Calculated properties

amorphous HfO2 between W(110) electrodes, W atom (bonded to 2 O at 2.10 to 2.33 Å and 8 W at 2.70 to 3.29 Å; in the electrode's outer plane) in a stack
functional: r²SCAN
remark: one small model of the interface; the stack has a lower, rebuilt form
Bader charge on W in the ground state: 0.52 e

AlN:Lu (8.33 cat%), layered hexagonal structure with the layers fixed flat, 0 GPa, Al44Lu4N48 quasirandom supercell, single configuration
functional: r²SCAN
remark: not checked against measurements
a-axis lattice parameter: 3.344 Å
c lattice parameter: 4.219 Å

single gas-phase pair of neutral F and Na atoms, lowest electronic state found, relative to the separated-atom limit
functional: scalar-relativistic MP2
remark: not checked against measurements
interaction energy at a separation of 1.5 Å: -2.895 eV

wurtzite Al0.67Sc0.33N co-doped with Be on 4.17% of cation sites and O on 4.17% of anion sites, stress-free, single Al30Sc16Be2N46O2 special quasirandom structure, collective polarization reversal through the hexagonal-BN-like intermediate
functional: HSE06 on r2SCAN+rVV10 geometries
theoretical band gap Eg (at the transition state): 2.9 eV